r²SCAN run on UCoGa (P6̄2m) (remark: doubtful) finished: enthalpy of formation = -0.33 eV/atom
DFT-LDA run on MnPd₄In₅ (P4/mmm) finished: magnetization M = 0.30 μB/atom
GGA-PBEsol run on Ge6Si3C (R3m) finished: V/N = 19.7 Å³/atom
HSE run on BaPb2Te3 (P-3m1), +1% biaxial strain in the (0001) plane, other dimensions held finished: nearest-neighbor distance averaged over all atoms = 3.340 Å, minimum distance from Pb to its nearest neighbors = 3.311 Å, longest Pb bond length in the first coordination shell = 3.312 Å
r2SCAN+rVV10 run on LaCrCl₂F₄ (I4/mmm), +1% equibiaxial strain in (001) finished: V/N = 23.2 Å³/atom
optB88-vdW run on Sc₆AlGaO (P4₂/mmc) (remark: doubtful: it includes the strain energy of another functional's geometry) finished: enthalpy of formation = -1.02 eV/atom
r²SCAN run on Zr₃NiGe₂Si₂ (Pmm2), pressurized to 20 GPa finished: longest Ni bond length in the first coordination shell = 2.434 Å, volumetric strain = -11.82 %
PBEsol+SOC run on AgMnSi (P4/nmm) finished: density of states within about 0.2 eV of the Fermi energy = 0.394 states/eV per atom, largest on-site spin moment = 2.168 μB, largest magnitude of the atomic orbital moment μL = 0.020 μB
HSE run on rutile SnO₂ (P4₂/mnm), under uniaxial strain of +0.8% in the [110] direction finished: lattice parameter a = 4.777 Å, lattice constant c = 3.179 Å, mass density = 6.901 g/cm³, nearest-neighbor distance averaged over all atoms = 2.059 Å, minimum distance from O to its nearest neighbors = 2.056 Å, longest O bond length in the first coordination shell = 2.075 Å; vs lab value: unstrained SnO2 (P42/mnm): a = 4.72, c = 3.17 Å; unstrained SnO2 (tetragonal, P42/mnm): density = 7 g/cm³
r²SCAN run on Fe₃N₂ (I4/mmm), AFM, alternating (100) planes finished: density of states within about 0.4 eV of the Fermi energy = 0.885 states/eV per atom, largest on-site spin moment = 3.150 μB, total energy with respect to the ferromagnetically initialised solution = 28.73 meV per Fe atom
MGGAC run on Co₂Ni₉As (P4/mmm) finished: density of states within about 0.4 eV of the Fermi energy = 0.819 states/eV per atom, spin polarisation near the Fermi level = -62.15 %, largest on-site spin moment = 2.102 μB
PBEsol+U run on Li₄MnVP₃O₁₂ (P1) finished: largest on-site spin moment = 4.630 μB
HSE run on ZnGaSnAs₃ (Imm2) finished: electron band mass = 0.04 m0
r²SCAN run on PtRuNiSi3 (Pm) finished: density of states within about 0.4 eV of the Fermi energy = 0.270 states/eV per atom
DFT-LDA run on ZnLuAlTe₄ (I4̄) finished: V/N = 32.4 Å³/atom
vdW-DF3-opt2 run on C₈H₆BrN₃O₂ (P1̄), pressurized to 2 GPa finished: calculated band-gap energy = 2.50 eV
optB88-vdW run on BaClI (C2/m) finished: V/N = 39.9 Å³/atom
GGA-PBEsol run on K₄Co₇O₁₆ (P2₁) finished: bulk modulus B = 73 GPa
GGA-PBEsol run on Sr₂Cu₂SiGe₅ (Amm2), at the lattice parameters of Sr₂Pd₂SiGe₅ finished: calculated band-gap energy = 0.00 eV
rev-vdW-DF2 run on PbSiP₂ (P3m1), -1.5% equibiaxial strain in (0001) finished: lattice parameter a = 3.693 Å, lattice constant c = 8.640 Å, mass density = 4.836 g/cm³, nearest-neighbor distance averaged over all atoms = 2.354 Å, minimum distance from Pb to its nearest neighbors = 2.636 Å, longest Pb bond length in the first coordination shell = 2.636 Å
EAM (force field) run on Ta₇Fe (Im3̄m) finished: arithmetic mean of the Voigt and Reuss shear moduli = 58.13 GPa, Hill-averaged Young's modulus = 157.6 GPa, elastic stiffness constant C11 = 217.6 GPa, elastic stiffness constant C12 = 164.7 GPa, elastic stiffness constant C44 = 97.76 GPa, polycrystalline Poisson's ratio ν (Hill average) = 0.356
GGA-PBEsol run on Li3Sc3Pd2PtSi3 (Imm2) (remark: doubtful) finished: hole effective mass mh* harmonically averaged over directions = 0.372 m0
MACE-MPA-0 (machine-learned potential) run on RhNi₃Cu₃Al (R3m) finished: enthalpy of formation = -0.09 eV/atom
GGA-PBEsol run on Ge₃Si₄C₃ (R3m), pressurized to 4.5 GPa finished: density of states within about 0.2 eV of the Fermi energy = 0.190 states/eV per atom
HSE06+D3 run on MoCl₆ (P3̄1m), pressurized to 2 GPa finished: calculated band-gap energy = 1.76 eV
HSE run on KAc2OsSe6 (Fm-3m) finished: calculated band-gap energy = 0.00 eV
r²SCAN run on Fe₅Ni₄Si₃ (Imm2), Imm2 configuration, 67% heteroatomic pairs finished: magnetization M = 1.16 μB/atom
PBEsol+SOC run on CuAg (P21/m) finished: density of states within about 0.2 eV of the Fermi energy = 0.298 states/eV per atom
rVV10 run on Ga₂B₄N₅As (P3m1) finished: enthalpy of formation = 0.12 eV/atom
DFT-LDA run on CaAg₂S₂ (P3̄m1), pressurized to 5 GPa finished: electron band mass = 0.15 m0
vdW-DF run on CS₂ (P4₂/mnm), +2.25% equibiaxial strain in (001) finished: softest optical mode frequency at q = 0 (negative if unstable) = 64.31 cm^-1
evGW+BSE run on NiMoF6 (R-3), -1.2% uniaxial strain along [0001] finished: ground-state direct-exciton binding energy = 3.281 eV, EX (lowest bright state) = 3.898 eV